| formula | symmetry | theory | result |
|---|---|---|---|
| Ba2Mg6AgAl | R-3m | r2SCAN | V/N 29.7 Å^3/atom |
| LaRhGa2Al4 | P4/mmm | r2SCAN | ε′(633 nm) -1.3; optical dielectric constant (imaginary part, 633 nm) 19 |
| Pb2Cu10O4(SeO3)4Cl7 | Cm | r²SCAN+U+rVV10 | nearest-neighbour Se–O distance 1.69 Å; nearest-neighbour Cu–O distance 1.87 Å; nearest-neighbour Cu–Cl distance 2.11 Å; nearest-neighbour Pb–O distance 2.38 Å |
| Sc2Pd5Al | Pbam | r2SCAN | absorptive part of the interband relative permittivity at 0.5 eV 51; absorptive part of the interband relative permittivity at 0.75 eV 24; absorptive part of the interband relative permittivity at 1 eV 27; absorptive part of the interband relative permittivity at 1.25 eV 32; absorptive part of the interband relative permittivity at 1.5 eV 25; absorptive part of the interband relative permittivity at 2 eV 25 |
| Hf2AlB6 | P6/mmm | r2SCAN | bulk modulus B 238 GPa |
| C24H20Mn3N10O10 | P-1 | r²SCAN+rVV10 | stiffness matrix element C24 -0.2 GPa; stiffness matrix element C25 -0.7 GPa; stiffness matrix element C26 -0.1 GPa; stiffness matrix element C34 9.0 GPa; stiffness matrix element C35 3.7 GPa; stiffness matrix element C36 7.1 GPa |
| Y2Rh4GaSi3 | P-4m2 | r2SCAN | ε′(633 nm) -2.3; optical dielectric constant (imaginary part, 633 nm) 12 |
| Fe2RuGe | Pmmm | r2SCAN | absolute value of the nuclear quadrupole coupling constant of germanium 32.6 MHz; Ge NQR frequency ν_NQR (highest line) 5.39 MHz |